HSE run on ordered Mg0.25Hg0.75S [R3m, No. 160], +4.5% biaxial strain in the (11-20) plane, other dimensions held finished: computed band gap Eg = 0.69 eV
HSE run on Cs2VI5Br [I4mm, No. 107] finished: computed band gap Eg = 1.10 eV